Simulation summary

According to r2SCAN, CsKPdC2 (P3m1) (fixed RbKPdC2 cell) has a lowest zone-center optical phonon frequency (negative if imaginary) of 39.91 1/cm.

At the rev-vdW-DF2 level, CaSn2N2 (R-3m) shows an enthalpy of formation of -0.5 eV/atom.

At the r2SCAN level, KTlHfF6 (P312) shows an average volume per atom of 20 Å³/atom.

At the PBEsol level, Ti2NbN3 (I4/mmm) shows an enthalpy of formation of -1.7 eV/atom.

According to MS0, Rb3GaF6 (P-1) (remark: doubtful: it includes the strain energy of another functional's geometry) has an enthalpy of formation of -2.8 eV/atom.

According to DD-RSH-CAM, Li3TaSe4 (P-43m) has a theoretical band-gap energy of 4.8 eV.

At the PBEsol level, As2Al2N3P (Pmm2) shows a lowest zone-center optical phonon frequency (negative if imaginary) of 77.40 1/cm.

According to r2SCAN+D4+SOC, BaAl2Se2Te2 (Cccm) (+2% uniaxial strain parallel to [100]) has an average volume per atom of 33 Å³/atom.